Calculated properties

At the r2SCAN+rVV10 level, PtAlSe4 (P2/m) shows a Bader partial charge averaged over Pt sites of 0.18 e, a Bader partial charge averaged over Al sites of 2.21 e and a Bader partial charge averaged over Se sites of -0.60 e.
According to DFT (r2SCAN), Al2PtAcGe (I4mm) has a Bader partial charge averaged over Ac sites of 1.67 e, a Bader partial charge averaged over Pt sites of -3.24 e, a Bader partial charge averaged over Al sites of 1.56 e and a Bader partial charge averaged over Ge sites of -1.56 e.
According to r2SCAN+U, Ba2V3O9H (P2_1/m) has a Bader partial charge averaged over Ba sites of 1.67 e, a Bader partial charge averaged over V sites of 2.17 e, a Bader partial charge averaged over O sites of -1.16 e and a Bader partial charge averaged over H sites of 0.63 e.
At the r2SCAN+rVV10 level, SnIn2MgBr6 (R3) shows a Bader partial charge averaged over Mg sites of 1.71 e, a Bader partial charge averaged over In sites of 0.76 e, a Bader partial charge averaged over Sn sites of 1.23 e and a Bader partial charge averaged over Br sites of -0.74 e.
At the DFT (r2SCAN) level, Y3As2S (P-3m1) shows a Bader partial charge averaged over Y sites of 1.80 e, a Bader partial charge averaged over As sites of -1.90 e and a Bader partial charge averaged over S sites of -1.60 e.
According to r2SCAN+rVV10, PtCo2Te6 (P-31m) has a Bader partial charge averaged over Co sites of 0.12 e, a Bader partial charge averaged over Pt sites of -0.48 e and a Bader partial charge averaged over Te sites of 0.04 e.
At the DFT (r2SCAN) level, Ba2AlO3F (P4/nmm) shows a Bader partial charge averaged over Ba sites of 1.56 e, a Bader partial charge averaged over Al sites of 2.55 e, a Bader partial charge averaged over O sites of -1.60 e and a Bader partial charge averaged over F sites of -0.87 e.
According to DFT (r2SCAN), Cu2SrO2 (I4_1/amd) has a Bader partial charge averaged over Sr sites of 1.57 e, a Bader partial charge averaged over Cu sites of 0.50 e and a Bader partial charge averaged over O sites of -1.29 e.
At the DFT (r2SCAN) level, Zr6CN3 (R3) shows a Bader partial charge averaged over Zr sites of 1.35 e, a Bader partial charge averaged over C sites of -2.26 e and a Bader partial charge averaged over N sites of -1.94 e.
At the DFT (r2SCAN) level, Ba4AuSi22 (Ama2) shows a Bader partial charge averaged over Ba sites of 1.29 e, a Bader partial charge averaged over Au sites of -1.19 e and a Bader partial charge averaged over Si sites of -0.18 e.
At the DFT (r2SCAN) level, Cr2AlNa3S6 (C2/m) shows a Bader partial charge averaged over Na sites of 0.85 e, a Bader partial charge averaged over Al sites of 2.36 e, a Bader partial charge averaged over Cr sites of 1.43 e and a Bader partial charge averaged over S sites of -1.30 e.
At the DFT (r2SCAN) level, RhCaSrP (Amm2) shows a Bader partial charge averaged over Sr sites of 1.29 e, a Bader partial charge averaged over Ca sites of 1.36 e, a Bader partial charge averaged over Rh sites of -1.24 e and a Bader partial charge averaged over P sites of -1.41 e.
At the DFT (r2SCAN) level, Nb4NiP (P4/mcc) shows a Bader partial charge averaged over Nb sites of 0.65 e, a Bader partial charge averaged over Ni sites of -1.21 e and a Bader partial charge averaged over P sites of -1.40 e.
According to r2SCAN+U, Mn2HfTiO6 (R3) has a Bader partial charge averaged over Mn sites of 1.53 e, a Bader partial charge averaged over Hf sites of 2.69 e, a Bader partial charge averaged over Ti sites of 2.40 e and a Bader partial charge averaged over O sites of -1.36 e.
According to DFT (r2SCAN), La3Co4Ni2 (C2/m) has a Bader partial charge averaged over La sites of 1.40 e, a Bader partial charge averaged over Co sites of -0.63 e and a Bader partial charge averaged over Ni sites of -0.84 e.
According to DFT (r2SCAN), V4Cr3Ru2 (P-3m1) has a Bader partial charge averaged over V sites of 0.78 e, a Bader partial charge averaged over Cr sites of 0.05 e and a Bader partial charge averaged over Ru sites of -1.63 e.
According to r2SCAN+rVV10, GdSeI (Pmmn) has a Bader partial charge averaged over Gd sites of 1.87 e, a Bader partial charge averaged over Se sites of -1.24 e and a Bader partial charge averaged over I sites of -0.63 e.
According to DFT (r2SCAN), Mg14YSb (Amm2) has a Bader partial charge averaged over Sb sites of -2.51 e.
At the DFT (r2SCAN) level, Pb3Pt2PdLa3 (P-62m) shows a Bader partial charge averaged over La sites of 1.52 e, a Bader partial charge averaged over Pd sites of -0.77 e, a Bader partial charge averaged over Pt sites of -1.51 e and a Bader partial charge averaged over Pb sites of -0.26 e.
At the DFT (r2SCAN) level, WZr10Sb5 (I422) shows a Bader partial charge averaged over Zr sites of 1.02 e, a Bader partial charge averaged over W sites of -1.79 e and a Bader partial charge averaged over Sb sites of -1.69 e.
According to DFT (r2SCAN), Au2Ag4Pd (Cmmm) has a Bader partial charge averaged over Pd sites of -0.20 e, a Bader partial charge averaged over Ag sites of 0.14 e and a Bader partial charge averaged over Au sites of -0.18 e.
According to DFT (r2SCAN), Sc4GaN2S (P-6m2) has a Bader partial charge averaged over Sc sites of 1.68 e, a Bader partial charge averaged over Ga sites of -1.31 e, a Bader partial charge averaged over N sites of -1.99 e and a Bader partial charge averaged over S sites of -1.41 e.
According to r2SCAN+U, SrFeTe2O6 (C2/c) has a Bader partial charge averaged over Sr sites of 1.67 e, a Bader partial charge averaged over Fe sites of 1.48 e, a Bader partial charge averaged over Te sites of 2.27 e and a Bader partial charge averaged over O sites of -1.28 e.
At the DFT (r2SCAN) level, FeUAs2 (P4/nmm) shows a Bader partial charge averaged over U sites of 1.55 e, a Bader partial charge averaged over Fe sites of 0.31 e and a Bader partial charge averaged over As sites of -0.93 e.